Computed values

cubic Eu-Pd compound EuPd3 [No. 221] by DFT-r2SCAN => unscreened plasma energy of free electrons 3.31 eV, lowest plasmon 9.86 eV, sunlight absorbed by an opaque piece 54 %, daylight through a 10 nm film 31 %, mean interband ε2 from 800 to 2500 nm 15